According to r2SCAN, Ca2RhZnO6 (space group C2/m) has a minimum distance from Rh to its nearest neighbors of 1.926 Å and a longest Rh–neighbour distance in the first coordination sphere of 1.927 Å.
At the r2SCAN level, RhLiZnGa (space group Pm) shows a minimum distance from Rh to its nearest neighbors of 2.506 Å.